Calculations on a (001) slab of orthorhombic BiFeO<sub>3</sub> (film thickness 8.1 Å) with DFT (PBEsol) (remark: not the ground state) yield an electron work function of 4.67 eV. In experiments on BiFeO3 (R3c), the work function is 4.8 eV. With MACE-MPA-0 (machine-learned potential), we obtain for Nb<sub>12</sub>Al<sub>13</sub>Co (No. 10) (long dopant–dopant distance) (remark: doubtful: the cell, or its vacuum, may be too small for this result) a pair interaction energy E<sub>int</sub> (negative values indicate attraction) of 0.025 eV. Calculations on RbLaSe2 (R-3m) with HSEsol yield a calculated smallest direct gap of 3.350 eV. Calculations on Pd<sub>3</sub>NiSi<sub>4</sub> (No. 6) with PET-OMat-S (machine-learned potential) yield a formation enthalpy of -0.49 eV atom⁻¹. With r²SCAN+D3(BJ)-ATM, we obtain for a Ti substitutional on Al in BiAlO<sub>3</sub> (No. 99) (1 out of 8) (remark: doubtful: the moment doesn't fit the electron count, so bands are partly filled on this k-mesh) a total magnetization of the cell of 0.704 μ_B and a largest atomic spin magnetic moment of 0.470 μ_B. Calculations on a neutral missing N atom (site 2 of 5) in Al<sub>3</sub>B<sub>2</sub>N<sub>5</sub> (No. 160) (40-atom supercell) with DFT (r2SCAN) (remark: doubtful) yield a total magnetization of the cell of 0.125 μ_B and a largest atomic spin magnetic moment of 0.012 μ_B. With TASK, we obtain for Sr<sub>2</sub>HfZrO<sub>6</sub> (No. 83) a hole conductivity effective mass (directional harmonic mean) of 1.278 m_e and a median photon energy hν for optical transitions of 10.75 eV. Calculations on a (101) slab of Zr<sub>4</sub>CuGa (No. 124) (film thickness 4.1 Å) with DFT (PBEsol) yield a mean density of states in a window of roughly ±0.2 eV centred on E<sub>F</sub> of 1.275 states/eV per atom. With SG4, we obtain for a (100) slab of YbAu<sub>2</sub>Si<sub>2</sub> (No. 139) (film thickness 4.3 Å) (remark: doubtful: it includes the strain energy of another functional's geometry) a γ<sub>surf</sub> of 1.16 J/m^2. With hybrid DFT (HSE06), we obtain for FeIr<sub>3</sub> (No. 221) a mean density of states in a window of roughly ±0.4 eV centred on E<sub>F</sub> of 0.657 states/eV per atom, an electron spin polarization in an energy window around E<sub>F</sub> of 12.01 % and a largest atomic spin magnetic moment of 3.621 μ_B. Calculations on a neutral interstitial Cu atom in Li<sub>2</sub>CaThTe<sub>4</sub> (No. 10) (vs. pure elements, 32 atoms/cell) with SCAN+rVV10 (remark: doubtful: it includes the strain energy of another functional's geometry) yield a defect formation enthalpy ΔH<sub>f</sub> of 0.91 eV. Calculations on Hf2ZnAl3 (R-3m) with DFT (PBEsol) yield an average volume per atom of 16.6 Å³/atom. With r²SCAN+rVV10, we obtain for a Ge substitutional on Si in Zn<sub>2</sub>SnSiN<sub>4</sub> (No. 31) (1 out of 4) an energy of substitution of 2.50 eV. Calculations on a Hf substitutional on Ta (site 1 of 2) in Ta<sub>4</sub>SnC<sub>2</sub>As (No. 187) (1 out of 16) with rev-vdW-DF2 (remark: doubtful: it includes the strain energy of another functional's geometry) yield an energy of substitution of -0.93 eV. Calculations on a (11-20) slab of RbNaHg<sub>2</sub>Br<sub>6</sub> (No. 148) (film thickness 3.6 Å) with DFT (PBEsol) (remark: doubtful: the cells may differ in a second way, such as a distortion that only some of them made, so their differences needn't come from the stated change) yield an electron affinity χ of 3.53 eV. Calculations on a neutral Ga-on-Hf antisite (site 1 of 2) in Hf<sub>4</sub>GaSnN<sub>2</sub> (No. 187) (vs. pure elements, 32 atoms/cell) with hybrid DFT (HSE06) (remark: doubtful: it includes the strain energy of another functional's geometry) yield a defect formation enthalpy ΔH<sub>f</sub> of 3.42 eV.